compound & symmetry & system & theory & remark & result \\
\hline
bare, unpassivated (110) RuAl & - & F atom (bonded to Al and 2 Ru of the surface) of reacted NF3 (split into N (on Al and Ru) and 3 × F (on Al and Ru)), coverage 1.00 per nm² & RPBE ΔSCF on r2SCAN+rVV10 geometries & its lab check passed, but had no case like this; other products may be lower & E_B(F 1s) (E_F = 0, calibrated to one experimental line) 684.30 eV \\
CF3CF2CH3(g) dissociating to C2F5(g) and CH3(g) & - & parent molecule: 1,1,1,2,2-pentafluoropropane & B2GP-PLYP-D3(BJ)//ωB97X-D3(BJ) & not checked against measurements & bond dissociation energy at 0 K 4.14 eV \\
bare Ru(0001) & - & C atom (in C6H14NSi; bonded to H, N and 2 C; one of 2 alike) of reacted SiH3(NiPr2) (split into C6H14NSi (on Ru) and 3 × H (on Ru)), coverage 0.99 per nm² & r2SCAN ΔSCF on r2SCAN+rVV10 geometries & its lab check passed, but had no case like this; other products may be lower; the hole is probably overscreened in this small cell; a charge-transfer final state, so the main line may lie higher & E_B(C 1s) (E_F = 0, calibrated to one experimental line) 285.82 eV \\
an O vacancy in amorphous In-Ga-Zn oxide (In:Ga:Zn = 1:1:2) & - & 32 sampled sites that can trap electrons, Fermi level at the conduction band minimum & HISS & a learned potential made the glass; not checked against measurements & fraction of sites with stable charge state 0 91 %; fraction of sites with stable charge state +2 9 % \\
a-In–Ga–Zn–O with cation ratio In:Ga:Zn = 4:2:3 & - & metal with a share of the trapped electrons at interstitial H (charge -1; with two electrons trapped on metals) & HSE06 ΔSCF on r2SCAN geometries & not checked against measurements; a learned potential made the glass; most sites may ionize in a larger cell; some sites include a lasting rearrangement of the glass; most sites are probably less stable than at charge +1 & 1-standard-deviation spread of the In 3d XPS chemical shift over the 28 sites at which that atom is indium 0.32 eV; 1-standard-deviation spread of the Zn 2p XPS chemical shift over the 5 sites at which that atom is zinc 0.32 eV \\
a 2-atom Ag cluster on bare MgO(100) & - & lowest form found, unreacted with the surface & r2SCAN+rVV10 & this method missed its lab check & energy released per atom when isolated adatoms aggregate into the cluster (positive if exothermic) 0.70 eV; energy cost of splitting off one atom as an isolated adatom 1.41 eV; excess energy per atom relative to the bulk metal 1.71 eV; cohesive energy per atom of the adsorbed cluster, including its bonding to the surface, vs. free atoms (positive = bound) 1.46 eV \\
non-crystalline Al2O3 with 7.2 surface OH groups per square nanometer & - & reaction O-H* + Si3H8 → O-SiH2(SiH3)* + SiH4, 1.11 nm² cell, gas at 10 Pa & transition-state theory on r2SCAN+rVV10 & this method missed its lab check on sticking probabilities; a higher saddle may lie on the way; includes a surface proton's move; one patch of a glass that a learned potential made; other bonds change too; the slab has a lower form; with estimated vibrations & lg(A/s⁻¹) for the forward reaction of the adsorbed reactant, T = 250 °C 11.6; common logarithm of the forward reaction rate coefficient (per second, from the adsorbed state) at 250 °C 1.8 \\
monoclinic HfO2 & - & H-C pair (H_{i}–C_{O}), on the O site with 4 Hf neighbours at a mean 2.20 Å, net spin 1 μB at charge -2 and 0 μB at charge -3 & HSE06 & one charge is never the lowest (negative U); the pair isn't bound at some charges; the host also self-traps holes; such values missed their lab check & emission FWHM at 0 K for hole capture in charge state -3 0.49 eV \\
TaN & P-6m2, No. 187 & vacancy-mediated migration of Ni, on N's site, paired with a vacancy of N & PBEsol on r2SCAN geometries & the same calculation in r2SCAN missed its lab check; may not be converged with the cell's size & diffusion activation energy at constant vacancy concentration 1.90 eV \\
dissociative electron capture by SeO(OH)2 in the gas phase giving SeO(OH) + OH⁻ & - & - & PBE0-D3(BJ)//ωB97X-D3(BJ) & not checked against measurements & thermodynamic threshold energy at 0 K 1.18 eV \\
amorphous In-Ga oxide (In:Ga = 1:2) & - & Ga atom (bonded to 5 O at 1.86 to 2.06 Å) (the lower in coupling of 2 such), defect-free, quenched sample 1 & LAK on r2SCAN geometries & such values missed their lab check; a learned potential made the glass & quadrupole interaction constant C_Q of the ⁷¹Ga nucleus -21.8 MHz \\
Mo & Im-3m & Li migration by the vacancy mechanism, on Mo's site, paired with a vacancy of Mo & r2SCAN & - & QTAIM charge of Li in the ground-state configuration 0.83 e; m_Li, lowest-energy state 0.0 Bohr magnetons; defect relaxation volume in the ground state -8.0 Å^3; shortest Li–Mo interatomic distance in the most stable configuration 2.73 angstrom \\
Nb4B3C2 & Cmcm, No. 63 & r2SCAN structure, axes c < a < b & r2SCAN with spin–orbit coupling & - & average Fermi velocity 5.76 ×10⁵ m/s \\
B-Nb2O5 & C2/c, No. 15 & P at an interstitial site (P_{i}) & DD-RSH-CAM & this charge state isn't settled & d_min(P–O), q = +5 1.67 angstrom; d_min(P–O), q = +4 1.66 angstrom; d_min(P–O), q = +2 1.56 angstrom; d_min(P–O), q = +1 1.56 angstrom; d_min(P–O), q = -1 1.76 angstrom \\
NiAl & Pm-3m, No. 221 & chlorine trapped by the nickel vacancy, Cl next to 8 Al and 6 Ni, including the vacancy's formation, Cl taken from HCl with release of H2, removed Ni referred to the pure element & r2SCAN & not checked against measurements & solution energy E_sol excluding zero-point energy 4.74 eV; heat of solution with zero-point correction 4.71 eV \\
GaN (space group P6_3mc) doped with 6.1×10²⁰ cm⁻³ of Cd replacing 1.39% of the Ga atoms & - & periodic array of neutral dopants, at the undoped r2SCAN lattice, no spin-orbit coupling & LAK on r2SCAN geometries & not checked against measurements; its carriers are neither clearly free nor bound & dopant-induced CB edge shift (host-core reference) 0.020 eV; spectral weight P_Km(k) of the conduction band edge state 100 %; percentage contribution of cadmium to the conduction band minimum (CBM) 0.8 %; conduction band edge spin splitting (minority minus majority) 0.008 eV \\
Si vacancy near the interface of SiO2 on Si(001) under 1.5% biaxial tension & - & 2.1 Å into the Si from interface 1, at a site bonded to 4 Si, Fermi level at the VBM of Si, against Si & HISS & one site in one model; a lower state of another sort isn't counted; not checked against measurements & defect formation energy in charge state -1 3.59 eV \\
eta-AuSn4 & Ccce, No. 68 & r2SCAN structure, axes c < a < b & PBEsol + Boltzmann transport with a constant mean free path & the same calculation in r2SCAN missed its lab check & 1/(e·abs(mean R_H)) at 295 K 13.3 ×10²² cm⁻³; Hall mobility μ_H at 295 K per nanometer of mean free path 0.353 cm2/V·s \\
SiFN(CH3)2(ads) → SiN(CH3)2(ads) + F(ads) on Si-terminated TaSi2(10-12) & - & - & harmonic transition-state theory on r2SCAN+rVV10//rev-vdW-DF2 & the same calculation in rev-vdW-DF2 missed its lab check on barriers & log₁₀ of the forward rate constant k_f (s⁻¹) at 200 °C 2.5; log₁₀ of the forward rate constant k_f (s⁻¹) at 300 °C 4.5; log₁₀ of the forward rate constant k_f (s⁻¹) at 400 °C 5.9; log10 of the reverse rate constant in s⁻¹ at 300 °C, per site at unit coverages 5.2 \\
first intermediate in the aqueous cleavage of the Si-Si bond of Si(SiH3)2F-SiH3 (a cluster model of silicon) by OH⁻ & - & 3 further explicit waters, etchant at 1 mol/L, associative path; at this point: adduct & B3LYP-D4/C-PCM & - & Si-Si bond distance (bond to the leaving group) 2.351 angstrom; Si–O distance to the incoming group 1.851 angstrom; angle between the newly formed bond and the leaving-group bond 95 degrees \\
α-quartz SiO2 & - & F-N pair (F_{i}–N_{O}), in its lowest form at each charge & r2SCAN & not checked against measurements & V_rel (q = 0) 12.6 Å^3; slope of the defect formation energy versus biaxial strain in the (001) plane (tensile positive) for charge state 0 -60 meV/%; strain sensitivity of the defect formation energy under [100] uniaxial tensile stress, signed minimum over orientations (q = 0) -40 meV/%; strain sensitivity of the defect formation energy under [100] uniaxial tensile stress, signed maximum over orientations (q = 0) -4 meV/% \\
wurtzite Zn0.67Mg0.33O(0001) capacitor with short-circuited Al(111) electrodes & - & 8 cation planes thick, ordered alloy with zigzag chains of the rarer cation, fcc Al strained to fit the film, single domain, planes counted from the interface that the polarization points away from & r2SCAN+rVV10 & not checked against measurements; an electrode reconstructed; an interface reacted & Bader charge averaged over the cations in cation plane 1 0.27 e; Bader charge averaged over the cations in cation plane 2 1.40 e; Bader charge averaged over the cations in cation plane 3 1.41 e; Bader charge averaged over the cations in cation plane 4 1.41 e; Bader charge averaged over the cations in cation plane 5 1.41 e; Bader charge averaged over the cations in cation plane 6 1.40 e \\
4H-SiC & P63mc & Sc on Si's site, on the 2a site with 4 C neighbours at a mean 1.88 Å & DD-RSH-CAM & a lower state may be missing; a further charge may be stable; this method missed its lab check & q_max (stable charge states) 1 e; lowest stable charge state -1 e \\
TiO2:Si (rutile, 1 Si_Ti in 8 f.u.) & - & (110) film clamped to the lattice of IrO2, space group Cm, the ideal rutile cell's axes a ≤ b & r2SCAN+rVV10 & not checked against measurements; for one orientation of the dopants & lattice constant a 4.470 angstrom; b 4.470 angstrom; c-axis length 3.161 angstrom; volume per f.u. 31.55 Å^3; largest cell-angle deviation Δθ_max from 90° 1.2 degrees \\